## NbZn2 (P6_3/mmc, No. 194), (11-22)-oriented surface
r²SCAN results
vacuum work function: 4.24 eV

## rock-salt LaO, (100)-oriented surface
r²SCAN results
vacuum work function: 2.47 eV

## ErGa3 (Pm-3m, No. 221), (110)-oriented surface
r²SCAN results
vacuum work function: 4.25 eV

## Ni3Ga3Si4 (Im-3m, No. 229), (111)-oriented surface, NSP calculation
r²SCAN results
vacuum work function: 4.54 eV

## Au3Sn2Sb (P63/mmc), (0001) surface
r2SCAN+rVV10 results
vacuum work function: 4.87 eV

## Fe3Rh (I4/mmm, No. 139), (213)-oriented surface
r²SCAN results
vacuum work function: 4.35 eV

## Ta2W3Si10 (I4/mmm), (105) surface
r²SCAN results
vacuum work function: 5.06 eV

## Ba5Pd4Cu4 (R-3m, No. 166), (0001)-oriented surface
r2SCAN+rVV10 results
vacuum work function: 2.69 eV

## Sr2Pd2Al (Immm), (001) surface
r²SCAN results
vacuum work function: 2.02 eV

## Li8Sb (P-3m1), (10-13) surface
r²SCAN results
vacuum work function: 2.65 eV

## TiRuSi (Pnma, No. 62), (101)-oriented surface
r²SCAN results
vacuum work function: 4.01 eV

## ScWC2 (P6_3/mmc, No. 194), (10-12)-oriented surface
r²SCAN results
vacuum work function: 4.46 eV